Calculated properties

- InGaZnO$_4$ in a low-density amorphous state at 4.75 g/cm³, O atom (bonded to 1 In, 1 Ga and 1 Zn; 3.70 Å from the defect) at interstitial H (charge +1; as a hydroxyl; nearest metals Ga at 2.2 Å, Zn at 2.3 Å, Zn at 2.4 Å, In at 3.1 Å and Ga at 3.1 Å): LAK on r²SCAN geometries (remark: such values missed their lab check; a learned potential made the glass; includes a lasting rearrangement of the glass) ¹⁷O quadrupolar coupling constant C_Q 5.07 MHz